First-principles data

NpP (Pm-3m) by DFT (PBEsol) => ΔE$_{f}$ -0.54 eV per atom
KCd$_{2}$Hg$_{2}$Sb$_{3}$ (R$\bar{3}$m, #166) by SCAN+rVV10 (remark: doubtful: it includes the strain energy of another functional's geometry) => ΔE$_{f}$ -0.16 eV per atom
Pd$_{7}$Ge$_{2}$Si$_{2}$ (P3m1, #156) by vdW-DF-C09 (remark: doubtful: it includes the strain energy of another functional's geometry) => ΔE$_{f}$ -0.37 eV per atom
Cd$_{3}$SeTe$_{2}$ (Immm, #71) by DFT (PBEsol) => ΔE$_{f}$ -0.32 eV per atom
MgTiO$_{3}$ (I4/m, #87) by r2SCAN meta-GGA => ΔE$_{f}$ -3.13 eV per atom; vs observed: MgTiO3 (R-3): formation enthalpy = -1571.1 kJ/mol (298 K)
IrAgCu$_{2}$Al$_{4}$ (P3m1, #156) by mBEEF (remark: doubtful: it includes the strain energy of another functional's geometry) => ΔE$_{f}$ -0.45 eV per atom
Cu$_{5}$Sn (R32, #155) by PET-OMat-S (machine-learned potential) => ΔE$_{f}$ 0.02 eV per atom
Cs$_{4}$Au$_{2}$AsP (Amm2, #38) by PET-OMat-S (machine-learned potential) => ΔE$_{f}$ -0.50 eV per atom